Fe2MnPdNi4 (space group P4/mmm) | DFT (LDA) | volume per atom 11 Å³ per atom
Sc6WO12 (space group R-3), under biaxial strain of -1.2% in the (0001) plane | hybrid DFT (HSE06) | ε_zz (z normal to the (0001) plane) 0.903 %
RbHSe (rubidium hydrogen selenide) (space group P21/m) | DFT-PBEsol | unit-cell parameter c 7.044 Å | density ρ 3.259 g/cm³ | average distance from each atom to its closest neighbor 2.028 Å | ∠(a, c) of the conventional cell 102.4 deg
CuSnOS (space group P4/nmm), on the lattice of CuGeOS | r²SCAN+rVV10 | density of states within about 0.2 eV of the Fermi energy 0.377 states/eV per atom
Cd3SbBr3 (space group Pm), in the unit cell of Cd3SbI3 | DFT (LDA) | calculated E_g (direct) 0.247 eV
ordered Hf0.5Ti0.5Te2 (space group Imma) | rVV10 | density of states within about 0.4 eV of the Fermi energy 0.453 states/eV per atom | ΔE (vs. P2/c phase) 28.78 meV per atom
Pd3RuTe6 (space group Cm) | DFT-PBEsol | density of states within about 0.2 eV of the Fermi energy 0.554 states/eV per atom
CuAgSbO3 (space group Pc), under an applied pressure of 2.5 GPa | hybrid DFT (HSE06) | maximum first-shell Sb–neighbour separation r_max 2.059 Å | volume strain ε_V -2.723 %
La2HfRh4Sn3 (space group P-4m2) | PET-MAD-S 1.6 (machine-learned potential) (remark: without LO-TO splitting) | highest phonon wavenumber at q = 0 (without LO–TO splitting) 212 1/cm
Ta2Mn2FeAl (space group Cmcm) | hybrid DFT (HSE06) | density of states within about 0.4 eV of the Fermi energy 0.478 states/eV per atom | spin polarisation in the vicinity of the Fermi level -19.17 % | largest local spin magnetic moment μ_spin 2.826 μB
SnVS3Se (space group Pm) | hybrid DFT (HSE06) (remark: doubtful: it includes the strain energy of another functional's geometry) | formation energy from the elements -0.6 eV atom⁻¹
Zn3Se2Te (space group I-4m2), +3% uniaxial strain along [100] | WC | threshold energy for strong absorption (10 per micrometer) 2.328 eV | spectral reflectance at 589 nm 29.10 % | real part of the complex refractive index at 589 nm 3.310 | 589 nm extinction coefficient 0.315 | real part of the complex refractive index at 193 nm 1.789 | 193 nm extinction coefficient 2.247
Fe2Pt2Pd5 (space group C2/m), in the ferromagnetic phase | DFT (r2SCAN) | density of states within about 0.4 eV of the Fermi energy 0.738 states/eV per atom | spin polarisation in the vicinity of the Fermi level -30.07 % | largest local spin magnetic moment μ_spin 3.408 μB
MgHf4Co5 (space group P4/mmm) | MS0 (remark: doubtful: it includes the strain energy of another functional's geometry) | formation energy from the elements -0.3 eV atom⁻¹
C4F12O5Sb2 (space group C2/c), under an applied pressure of 4 GPa | r²SCAN+D3(BJ) | a-axis length 11.90 Å | lattice parameter b 12.96 Å | unit-cell parameter c 8.280 Å | density ρ 3.763 g/cm³ | average distance from each atom to its closest neighbor 1.517 Å | d_min(C–first shell) 1.252 Å
chalcopyrite silver gallium selenide (space group I-42d) | GLLB-SC | CBM effective mass 0.09 m0
Li2Ga2SiS6 (space group Cc) | r²SCAN+SOC | CBM effective mass 0.47 m0
body-centered cubic silver phosphate, -1.6% [001] uniaxial strain | sX-LDA | calculated E_g (direct) 1.981 eV | median optical transition energy 10.18 eV
ReW3O12 (space group Im-3m) | hybrid DFT (HSE06) | calculated energy band gap 0.0 eV
ordered Ga0.8Al0.2As (space group I-4), under biaxial strain of +0.5% in the (001) plane | DFT-PBEsol (remark: without LO-TO splitting) | highest phonon wavenumber at q = 0 (without LO–TO splitting) 343 1/cm
Ni8Sn3 (space group C2/m) | DFT (r2SCAN) | volume per atom 13 Å³ per atom
B2 CoGa, (111) plane strained biaxially by +1.5%, remaining dimensions unchanged | DFT (r2SCAN) | average distance from each atom to its closest neighbor 2.463 Å | d_min(Ga–first shell) 2.463 Å | maximum first-shell Ga–neighbour separation r_max 2.496 Å
9R perovskite barium metasilicate | hybrid DFT (HSE06) | elastic stiffness c33 424.4 GPa | elastic stiffness c44 74.76 GPa | ν_VRH 0.236 | v_L (polycrystal) 6.733 km s⁻¹ | transverse wave speed c_T in a polycrystalline solid 3.958 km s⁻¹ | elastic-constant Debye temperature T_D 574.4 K
Fe2Sn (space group P-3m1) | DFT (r2SCAN) | v_L (polycrystal) 4.495 km s⁻¹ | transverse wave speed c_T in a polycrystalline solid 2.184 km s⁻¹ | elastic-constant Debye temperature T_D 296.2 K